rocksalt europium sulfide / RPBE (remark: the same as without the splitting, since it is a metal in RPBE) / highest vibrational frequency at Γ including longitudinal-transverse optical splitting: 175 1/cm; vs lab value: zone-centre LO phonon = 278 cm⁻¹ (cubic, 2 K, IR measurement)
CaGa2O4 in Pna21 / r2SCAN+D3 / static εr: 11.7; vs lab value: CaGa2O4 (phase not stated): static permittivity = 10.6 (ceramic, at microwave frequency, sintered at 1275 C)